According to ωB97M-V/SMD//B3LYP-D4, the third transition state in the aqueous cleavage of the Si-O bond of SiF3-OSiH3 (a cluster model of SiO2) by F⁻ with NH4⁺ (3 further explicit waters, etchant at 1 mol/L, its parts already together, associative path; at this point: 3 H transfers) has a Si-O Wiberg bond order (bond to the leaving group) of 0.50, an IAO charge on the central Si atom of 1.95 e and an IAO charge q(O) of the leaving atom of -0.99 e.

At the PBEsol on HSE06 geometries level, Ru on Hf's site in monoclinic HfO2 in P21/c (charge -3, spin 1/2, about C1 symmetry, nucleus: O with 3 Hf at 2.05 to 2.15 Å, 3.11 Å from the atom with the most spin) (remark: this charge is never the stable one) shows an isotropic ¹⁷O HFCC of -10.3 MHz, an A_dip(¹⁷O) (A∥ = A_iso + 2A_dip) of -3.23 MHz, a ¹⁷O quadrupole coupling constant of -0.55 MHz and a Voronoi spin population of the atom of 0.028 electrons.

According to RPBE on rescaled rev-vdW-DF2 geometries, the W(110) slab with a single Sb-for-W substitution at 4.4 Å depth (remark: the same calculation in rev-vdW-DF2 missed its lab check on pure metals) has a substitution energy E_sub with SbH₃ gas minus 3/2 H₂ as the Sb reservoir and solid W as the W reservoir of 1.20 eV.

At the r²SCAN level, 1.85 at.% B-substituted Ge (Fd-3m, impurity density 8.1×10²⁰ cm⁻³) (neutral dopants arranged periodically, fixed undoped r2SCAN cell, without spin-orbit interaction, Ec evaluated at L) (remark: not checked against measurements) shows a free holes per dopant of 1.

According to ωB97M-V//ωB97X-D3(BJ), gaseous Rh(MeCp)(C4H6) (name: (butadiene)(methylcyclopentadienyl)rhodium) (remark: not checked against measurements; the ion is at best metastable) has an adiabatic electron affinity (AEA) for forming the rearranged anion of -0.25 eV and a VDE of the anion after isomerisation of 1.49 eV.

According to ωB97M-V/C-PCM//B3LYP-D4 with no outer waters, the reaction [Bi(H₂O)₈]³⁺ + C₂H₃N₃ ⇌ [Bi(C₂H₃N₃)(H₂O)₇]³⁺ + H₂O in aqueous solution (ligand, in any protonation state: 1,2,4-triazole) (remark: the same calculation in ωB97M-V/SMD missed its lab check) has a log10 of the complex formation constant at 25 °C of 2.6.

According to ωB97M-V/SMD//B3LYP-D4, H₂O₂ + In(OH)₂(PH₂)(H₂O) → H₂O + In(OH)₂(OPH₂)(H₂O) (in water) (pure water as a continuum only, non-dissociated solutes at 1 mol/L) (remark: checked against only a few measurements) has a ΔG_rxn at 25 °C of -296.6 kJ mol⁻¹ and a ΔrE (electronic) of -312.1 kJ mol⁻¹.

According to ωB97M-V/SMD//B3LYP-D4, the first transition state in the aqueous cleavage of the Si-N bond of Si(NH2)3-N(SiH3)2 (a cluster model of silicon nitride) by HF with H3O⁺ (3 further explicit waters, etchant at 1 mol/L, its parts already together, associative path; at this point: Si-O forms) has a Si-N Wiberg bond order (bond to the leaving group) of 0.86, an IAO charge on the central Si atom of 1.77 e, an IAO charge q(N) of the leaving atom of -1.31 e and a WBI of the forming Si–O bond of 0.03.

According to r2SCAN-D4//ωB97X-D3(BJ), the gas-phase ligand exchange Rh(CH2CHCH2)3 + Si2H6 → RhH(CH2CHCH2)2 + CH2CHCH2SiH2SiH3 (remark: not checked against measurements) has a ΔHr(T = 298 K) of 28.7 kJ mol⁻¹.

At the r²SCAN level, an O atom (bonded to 1 In and 2 Ga; 2.05 Å from the defect) at interstitial H (charge +1; as a hydroxyl; nearest metals Ga at 2.4 Å, Zn at 2.5 Å, Ga at 2.5 Å, Ga at 2.8 Å and In at 2.9 Å) in amorphous In-Ga-Zn oxide (In:Ga:Zn = 2:2:1) (remark: such values missed their lab check; a learned potential made the glass; includes a lasting rearrangement of the glass) shows a NQCC C_Q for ¹⁷O of 5.01 MHz and an asymmetry parameter of the nuclear quadrupole interaction of 0.64.

According to r2SCAN on r2SCAN+rVV10 geometries, a C atom (in CH3; bonded to 3 H, and to Si of the surface) of reacted AlMe3 (split into C2H6Al (on O) and CH3 (on Si)) on amorphous SiO₂ surface with OH at an areal density of 4.1 nm⁻² (coverage 0.69 × 10¹⁴ cm⁻²) (remark: one small patch, and a learned potential made the glass; the surface is metastable, as it has a lower form; other products may be lower) has an initial-state Bader charge of C (no core hole) of -0.80 e, a Bader charge of C with the core hole (hole charge included) of -1.45 e and a gain in QTAIM electron population of the adsorbate due to the core hole (exaggerates the charge transfer) of 0.21.

According to r2SCAN on HSE06 geometries, a vacancy of Ge next to interstitial O in diamond-cubic Ge in Fd-3m (at the measured lattice, charge -1, spin 1/2, about Cs symmetry, nucleus: Ge with 4 Ge at 2.46 to 2.55 Å, 5.55 Å from the atom with the most spin) (remark: probably depends on the cell's size; sensitive to the k-mesh) has a Voronoi spin population of the atom of 0.058 electrons.

At the r²SCAN level, missing O atom with N added, near the boundary of amorphous SiO₂ on amorphous InGaZnO₄ (1.2 Å into the a-InGaZnO₄ from interface 2) (remark: one site in one model; one charge is only metastable; the glass itself may hold the carrier; includes a wider rearrangement of the stack; the same calculation in HSE06 missed its lab check) shows a (+1/0) charge transition level above the a-InGaZnO₄ VBM of -0.11 eV.

At the PBE0-D3(BJ)/SMD//B3LYP-D4 with no outer waters level, the aqueous conversion of [Ca(H3SiO4)(H2O)6]⁺ (pentagonal bipyramidal, singlet, ligand bound by 1 O, protonated at O ×3) to [Ca(H3SiO4)(H2O)7]⁺ (square antiprismatic, singlet, ligand bound by 1 O, protonated at O ×3) (balanced by liquid water; ligand, in any protonation state: silicate) (remark: not checked against measurements) shows a change in standard Gibbs free energy at 25 °C of 8.3 kJ mol⁻¹.

According to HSE06 on r2SCAN geometries, an O atom (of a hydroxyl; neighbours Zn at 2.15 Å (which has 5 O), Zn at 2.20 Å (5 O), In at 2.25 Å (5 O), In at 2.61 Å (6 O); H at 0.998 Å; 1.0 Å from the defect) at interstitial H (charge -1; as a hydroxyl; nearest metals Zn at 2.3 Å, Zn at 2.3 Å, Zn at 2.5 Å, In at 2.6 Å and Ga at 2.7 Å) in amorphous In-Ga-Zn-O (In:Ga:Zn = 5:1:6) (remark: such values missed their lab check; a learned potential made the glass; it may ionize in a larger cell; metals trap two of the electrons, and in HSE06 such forms are almost never as stable as charge +1; includes a lasting rearrangement of the glass) has a NQCC C_Q for ¹⁷O of -4.06 MHz and an asymmetry parameter of the nuclear quadrupole interaction of 0.66.

According to r²SCAN, molecular O₂ at an interstitial site in a-Ga-Zn-O (Ga:Zn atomic ratio 5:1) (q = 0, O₂ (triplet), no M–O bonds (M = metal)) (remark: a learned potential made the glass) has a r(O–O) of 1.209 angstrom, a wavenumber of the highest harmonic normal mode of the defect in a frozen host of 1549 cm-1 and an average Bader effective charge of the O in question of -0.06 e.